First-principles data

When CrW2NbP2 in P4mm is calculated with PET-OMat-S (machine-learned potential), the shear modulus (Hill average) is 120.7 GPa, the Young's modulus (Hill average) is 301.7 GPa, the elastic constant C11 is 362.0 GPa, the elastic constant C12 is 132.0 GPa, the elastic constant C13 is 115.2 GPa and the elastic constant C33 is 361.4 GPa.